Simulation summary

According to r²SCAN+rVV10, the reaction SiCl2(g) + CH3* → CH2(SiHCl2)* (insertion in a surface bond) at a surface C atom at a step's edge on H-precovered 4H-SiC(0001) surface with bilayer steps, bare only where the reaction needs open sites (with an H-terminated C neighbour, 2.62 nm² supercell) has a transition-state interatomic distance of the Si–C bond made in the reaction of 2.34 Å, a transition-state interatomic distance of the Si–H bond made in the reaction of 1.48 Å, a transition-state interatomic distance of the C–H bond broken in the reaction of 1.82 Å and a minimum possible magnitude of the imaginary frequency at the saddle point of 1093 1/cm. At the r²SCAN+rVV10 level, the etch step (*O)3SiF + CF2(g) → (*O)2SiF-CF2-*O (CF2 inserting into the Si-O back bond) on amorphous SiO₂ surface bearing 4.1 OH per square nanometer (at a site with one Si that starts bonded to F at 1.56, O at 1.61, O at 1.62 and O at 1.63 Å, whose 1.61 Å bond breaks, 1.45 nm² cell) (remark: one patch of a glass that a learned potential made; one site of one small amorphous model; the surface is metastable, as it has a lower form) shows a Si-C distance at the transition state (a bond that the reaction forms) of 1.93 Å, a O-C distance at the transition state (a bond that the reaction forms) of 1.90 Å and a silicon–oxygen separation in the transition state for the bond that breaks of 1.75 Å.